{"formula": "orthorhombic Al4GaNAs4", "sg": "Imm2", "xc": "SevenNet-0 (machine-learned potential)", "E_f [eV/atom]": -0.43}
{"formula": "trigonal Cr2Ta4C3", "sg": "P3m1", "xc": "PET-OMat-S (machine-learned potential)", "E_f [eV/atom]": -0.39}